Computed values

At the HSE06@PBE level, PtCdCl₆ (R-3, no. 148) shows a computed electronic band gap of 2.68 eV. According to PET-OMAD-S+D3(BJ) (machine-learned potential), Hg4GaVO8 (F222) has an isotropic shear modulus μ (Hill approximation) of 17.01 GPa, a Hill-averaged Young's modulus of 47.51 GPa, a Poisson's ratio (Hill) of 0.396, a longitudinal sound speed in the polycrystalline material of 3.348 km/s, a polycrystalline transverse sound velocity of 1.389 km/s and a Debye temperature from elastic wave velocities of 193.5 K. At the GFN1-xTB (tight binding) level, Mo2S3Se (P3m1) (remark: doubtful: it relaxed to a cell whose proportions differ from the given one's by over 8%) shows an atomic volume of 18.5 Å³/atom. According to PBE+D3(BJ), MoTaS₃Se (P3m1, no. 156) (+2% (0001) biaxial strain) has a strain perpendicular to the (0001) plane of -0.591 %. According to PBE, HgCuAgI₄ (P222, no. 16) (+1.6% (100) biaxial strain) has a d_max from Cu to its first coordination shell of 2.637 Å and a strain perpendicular to the (100) plane of -1.913 %. At the EAM (force field) level, Cu₃Co (P-6m2, no. 187) shows a C44 of 37.46 GPa, a Poisson's ratio (Hill) of 0.334, a longitudinal sound speed in the polycrystalline material of 4.865 km/s, a polycrystalline transverse sound velocity of 2.429 km/s and a Debye temperature from elastic wave velocities of 356.9 K. At the PBEsol level, WZrO₅ (I4mm, no. 107) (remark: doubtful) shows a hole conductivity effective mass (directional harmonic mean) of 1.555 m_0. According to PBEsol, NiCoGeSi (Pm, no. 6) has a ΔE_f of -0.48 eV/atom. At the PBEsol level, FeScBC (P4mm, no. 99) shows an atomic volume of 10.6 Å³/atom. At the PBE level, HgSrPCl (Pmm2, no. 25) shows an atomic volume of 29.4 Å³/atom. At the PBEsol level, In₂Sc₃Y₂N₇ (R3m, no. 160) (-1% (0001) biaxial strain) shows a length of lattice vector a of 3.264 Å, a c-axis lattice parameter of 55.87 Å, a density of 6.187 g/cm³, a mean NN distance of 2.282 Å, a shortest In–X distance (X in the first shell) of 2.313 Å and a d_max from In to its first coordination shell of 2.329 Å. At the PBEsol level, CuPr₂O₄ (I4/mmm, no. 139) (uniaxially strained by -3% along [100]) (remark: doubtful: the reference from which the result counts may be unsound) shows an E(ε) − E(0) of 5.731 meV/atom. At the HSE06@PBE level, ZrAl₂PbO₆ (P4/mmm, no. 123) (lattice parameters set to BaAl₂ZrO₆ values) shows a computed direct band gap of 4.167 eV. At the GFN1-xTB (tight binding) level, a sheet of ordered W₀.₅Mo₀.₅SSe (uniaxial ε = +1.6% along the shortest lattice translation) shows an E(ε) − E(0) of 2.199 meV/atom and a uniaxial membrane stress (negative in compression) of 1.390 N/m. At the PET-OMAD-S (machine-learned potential) level, Ga₂InYO₆ (P-3m1, no. 164) (+1.5% (0001) biaxial strain) shows an atomic volume of 12.1 Å³/atom. At the PBE level, NiGeSe2 (P4mm) (on the lattice of PbGeSe2) shows a DOS near E_F (about ±0.2 eV) of 0.947 states/eV per atom, a ⟨v_F⟩ of 2.686 10⁵ m/s, a spin polarisation in the vicinity of the Fermi level of -56.48 % and a maximum spin magnetic moment on a single atom of 0.835 μ_B. At the PBEsol level, SnGe₂O₆ (C2, no. 5) (-1% (010) biaxial strain) shows a computed direct band gap of 2.608 eV. According to PBEsol, Sn₂Mn (I4/mcm, no. 140) has a net magnetic moment μ of 0.66 μ_B/atom. At the PBEsol level, body-centered cubic Ni shows a net magnetic moment μ of 0.56 μ_B/atom. Measurements on Ni (bcc, Im-3m) find a saturation moment per atom of 0.52 μB (film under 3.5 nm thick on GaAs(001)). According to PBE, Hf₂CN (R-3m, no. 166) (uniaxially strained by -0.5% along [100]) has a length of lattice vector a of 3.237 Å, a c-axis lattice parameter of 15.94 Å, a density of 13.15 g/cm³, a mean NN distance of 2.285 Å, a shortest Hf–X distance (X in the first shell) of 2.279 Å and a d_max from Hf to its first coordination shell of 2.310 Å. According to RPBE, PtVSe₄ (C2/m, no. 12) (-2.4% (100) biaxial strain) has a DOS near E_F (about ±0.2 eV) of 0.411 states/eV per atom, a spin polarisation in the vicinity of the Fermi level of 58.75 % and a maximum spin magnetic moment on a single atom of 1.359 μ_B. At the HSE06@PBE level, ordered LiTa₀.₅Nb₀.₅O₃ (C2, no. 5) (uniaxially strained by +1.2% along [010]) shows a computed direct band gap of 5.830 eV. At the r2SCAN level, HfSi2C3 (I-4m2) shows a conduction-band effective mass of 0.29 m_0. At the MACE-MPA-0 (machine-learned potential) level, Co3Ni (P2/m) shows an atomic volume of 10.9 Å³/atom. According to PBEsol, Ti₂ZrPb₃O₉ (P4mm, no. 99) (-1.5% (001) biaxial strain) has a length of lattice vector a of 3.894 Å, a c-axis lattice parameter of 13.04 Å, a density of 8.001 g/cm³, a mean NN distance of 2.030 Å, a shortest Pb–X distance (X in the first shell) of 2.477 Å and a d_max from Pb to its first coordination shell of 2.803 Å. According to MACE-MPA-0 (machine-learned potential), InSbPAs (Pmm2, no. 25) (remark: without LO-TO splitting) has a highest Γ-point phonon frequency of 158 cm^-1. According to PBE0@PBE, Zn₂CaO₃ (C2, no. 5) has a computed direct band gap of 4.156 eV. According to PET-OMat-S (machine-learned potential), NiPdCoRu (Pmmm, no. 47) (+3% (001) biaxial strain) has an atomic volume of 13.2 Å³/atom. At the MEAM (force field) level, hexagonal close-packed Li (+2% [11-20] uniaxial strain, lateral dimensions fixed) shows an E(ε) − E(0) of 0.519 meV/atom and a σ (uniaxial, tension positive) of 0.380 GPa. According to PBE, ordered W₀.₅Mo₀.₅O₃ (P2₁/m, no. 11) has a length of lattice vector a of 6.707 Å, a b of 5.330 Å, a c-axis lattice parameter of 6.707 Å, a density of 5.395 g/cm³, a mean NN distance of 1.822 Å and a ∠(a, c) of the conventional cell of 105.2 degrees. At the LDA level, In₄CdAs₄S (R3m, no. 160) (+1.5% (10-10) biaxial strain) shows an E(ε) − E(0) of 3.790 meV/atom and an average in-plane stress (tensile positive) of 1.509 GPa. At the GW (G0W0 from PBE) level, ordered AlP₀.₂₅Sb₀.₇₅ (Pmm2, no. 25) shows a computed electronic band gap of 1.20 eV.